crystal	case	theory	remark	energy of the reaction-path end point relative to the neutral dangling bond and H₂S at infinite separation [eV]
Si dangling-bond defect backed by Ge, O and Si, one each, near the interface of HfO₂/SiO₂ on Si₀.₇₅Ge₀.₂₅(001) strained to Si	0.6 Å into the Si0.75Ge0.25 from interface 1, the upper (001) face of Si0.75Ge0.25 against SiO2, total charge 0, reaction: Si• + H2S → Si-SH + H	LC-ωPBE	one path at one site in one model; the released atom ends up bonded, not free; an end point may not be fully relaxed; the path dips below its end; not checked against measurements	1.12
a Si dangling bond (backed by three N) near the interface of Si3N4 on the polar faces of GaN	1.0 Å into the amorphous Si3N4 from interface 2, the N face, (000-1), of GaN against Si3N4, total charge 0, reaction: Si• + H2S → Si-SH + H	DFT-HSE06	one path at one site in one model; the bonds that change differ from those named; the end was held apart, and is no minimum; the path dips below its end; not checked against measurements	1.61